{"compound": "Fe3Ni2", "space_group": "Immm, No. 71", "method": "r2SCAN meta-GGA", "L* value": 81, "a* coordinate in CIELAB color space": 0.00, "b* (CIELAB color)": 0.00, "colour coordinate C* (CIELAB)": 0.00}
{"compound": "Ti2CrRh", "space_group": "P4/mmm", "method": "r2SCAN meta-GGA", "L* value": 79, "a* coordinate in CIELAB color space": 2, "b* (CIELAB color)": 0.00, "colour coordinate C* (CIELAB)": 2}
{"compound": "Ba3Hg10In", "space_group": "Immm, No. 71", "method": "r2SCAN meta-GGA", "L* value": 83, "a* coordinate in CIELAB color space": 1, "b* (CIELAB color)": 0.00, "colour coordinate C* (CIELAB)": 1}
{"compound": "SrPtSbO6", "space_group": "P312, No. 149", "method": "r2SCAN meta-GGA", "L* value": 38, "a* coordinate in CIELAB color space": 0.00, "b* (CIELAB color)": -5, "colour coordinate C* (CIELAB)": 5}
{"compound": "Eu2Zn2As3", "space_group": "C2/m, No. 12", "method": "r2SCAN meta-GGA", "L* value": 66, "a* coordinate in CIELAB color space": 0.00, "b* (CIELAB color)": -5, "colour coordinate C* (CIELAB)": 5}
{"compound": "Sr2Mg3GaSn4", "space_group": "P-4m2, No. 115", "method": "r2SCAN meta-GGA", "L* value": 77, "a* coordinate in CIELAB color space": 3, "b* (CIELAB color)": -9, "colour coordinate C* (CIELAB)": 9}
{"compound": "Sc6IrP2", "space_group": "P-62m, No. 189", "method": "r2SCAN meta-GGA", "L* value": 70, "a* coordinate in CIELAB color space": 9, "b* (CIELAB color)": 10, "colour coordinate C* (CIELAB)": 14}
{"compound": "Ta2NbTe6", "space_group": "C2/m, No. 12", "method": "r2SCAN+rVV10", "L* value": 69, "a* coordinate in CIELAB color space": 1, "b* (CIELAB color)": 2, "colour coordinate C* (CIELAB)": 2}
{"compound": "La2PdAg", "space_group": "Amm2", "method": "r2SCAN meta-GGA", "L* value": 74, "a* coordinate in CIELAB color space": -1, "b* (CIELAB color)": 6, "colour coordinate C* (CIELAB)": 6}
{"compound": "Mg2Rh3Bi", "space_group": "P-3m1, No. 164", "method": "r2SCAN meta-GGA", "L* value": 79, "a* coordinate in CIELAB color space": -3, "b* (CIELAB color)": 6, "colour coordinate C* (CIELAB)": 6}
{"compound": "Mg2IrCu", "space_group": "P4/mmm, No. 123", "method": "r2SCAN meta-GGA", "L* value": 83, "a* coordinate in CIELAB color space": 2, "b* (CIELAB color)": 2, "colour coordinate C* (CIELAB)": 3}
{"compound": "Ir2MoSi", "space_group": "P4/mmm, No. 123", "method": "r2SCAN meta-GGA", "L* value": 78, "a* coordinate in CIELAB color space": 0.00, "b* (CIELAB color)": -4, "colour coordinate C* (CIELAB)": 4}
{"compound": "Hg2SnI2", "space_group": "Cmmm, No. 65", "method": "r2SCAN+rVV10", "L* value": 70, "a* coordinate in CIELAB color space": -3, "b* (CIELAB color)": 4, "colour coordinate C* (CIELAB)": 5}
{"compound": "TiCo6Al", "space_group": "P4/mmm, No. 123", "method": "r2SCAN meta-GGA", "L* value": 83, "a* coordinate in CIELAB color space": 1, "b* (CIELAB color)": 5, "colour coordinate C* (CIELAB)": 5}
{"compound": "CoPdIn2", "space_group": "P4/mmm, No. 123", "method": "r2SCAN meta-GGA", "L* value": 73, "a* coordinate in CIELAB color space": -1, "b* (CIELAB color)": 0.00, "colour coordinate C* (CIELAB)": 1}
{"compound": "EuMg2Si2", "space_group": "I4/mmm", "method": "r2SCAN meta-GGA", "L* value": 74, "a* coordinate in CIELAB color space": -3, "b* (CIELAB color)": 2, "colour coordinate C* (CIELAB)": 3}